Calculations on the (1 1 1) facet of cuprite Cu2O (slab thickness = 9.8 Å) with hybrid DFT (HSE06) yield an EA of 3.6 eV. In the lab, Cu2O (cuprite, Pn-3m) shows an electron affinity of 3.1 eV (300 K, approximate value).
With HSE03, we obtain for an As dopant on a S site (As(S)) (next to 1 Pt and 2 Sn) in a sheet of SnPt2S6 (tin platinum sulfide) (site fraction 1/18) (remark: doubtful) an EA of 5.8 eV.
With DFT-PBE, we obtain for the (1 1 0) facet of NaCl-type BaTe (slab thickness = 19.7 Å) an EA of 1.8 eV. Measurements on BaTe (cubic, Fm-3m) find an electron affinity of 1.43 eV (298 K).
Calculations on the (11-20) facet of Hg2Zn2Se2TeS [R3m, no. 160] (slab thickness = 4.3 Å) with DFT (LDA) yield an EA of 4.0 eV.
Calculations on the (0 1 0) facet of Sn2STe [Cm, no. 8] (slab thickness = 4.3 Å) with HSE06@PBE yield an EA of 3.5 eV.
With HSE06@PBE, we obtain for the (1 0 0) facet of Si2CN4 [Aea2, no. 41] (slab thickness = 5.5 Å) an EA of 2.3 eV.
Calculations on the (100) surface of TlGaTe2 [I4/mcm] (4.2 Å film) with DFT (r2SCAN) yield an EA of 4.3 eV.
Calculations on the (10-10) surface of MgZnO2 [R-3m] (5.2 Å film) with DFT (r2SCAN) yield an EA of 3.0 eV.
Calculations on the (11-20) facet of CuPt-ordered InGaP2 (slab thickness = 6.1 Å) with HSE06@PBE yield an EA of 4.5 eV.
With DFT (r2SCAN), we obtain for a sheet of Ge2Bi2Se5 [P-3m1] (2 layers) an EA of 4.7 eV.
With PBE0@PBE, we obtain for a two-dimensional crystal of Ga3SbTe6 an EA of 4.2 eV.
Calculations on the (1 0 0) facet of In3Al2As2Sb3 [Imm2, no. 44] (slab thickness = 6.7 Å) with DFT-PBE yield an EA of 4.6 eV.